DFT results

A Ga atom (bonded to 4 O; 2.34 Å from the defect) at interstitial H (charge -1; as a hydroxyl; nearest metals Ga at 2.3 Å, Zn at 2.5 Å, In at 2.6 Å, In at 2.8 Å and Zn at 2.8 Å) in amorphous In-Ga-Zn-O (In:Ga:Zn = 3:1:2) was studied in HSE06 on r2SCAN geometries (remark: such values missed their lab check; a learned potential made the glass; it may ionize in a larger cell; metals trap two of the electrons, and in HSE06 such forms are almost never as stable as charge +1), where its ⁷¹Ga quadrupole coupling constant (C_Q) equals 36.2 MHz.
An ordered monolayer of the phosphonic acid C7H9O3P (R-PO(OH)2 → RPO3H* + H*, R = benzyl, H* on a surface anion) on bare m-HfO2(-111) surface (molecular coverage 2.29 nm⁻², 1 per periodic cell) was studied in rev-vdW-DF2 (remark: this kind of calculation missed its lab check; protons moved, so the layer isn't quite the equation's product), where its film thickness from the topmost atom of the uncoated substrate to the topmost atom of the monolayer, ignoring hydrogen equals 3.7 Å.